DFT results

Q: What does r2SCAN+D3(BJ) give for tetragonal Rh2ZnAl (P4/mmm, tetragonal)?
A: The density of states N(E) averaged over approximately E_F ± 0.2 eV is 0.251 states/eV per atom and the ⟨v_F⟩ is 7.941 10⁵ m/s.

Q: What does DFT-HSE06 give for Zr5C2N3 (P-6m2) (on the lattice of Nb5C2N3)?
A: The density of states N(E) averaged over approximately E_F ± 0.2 eV is 0.294 states/eV per atom.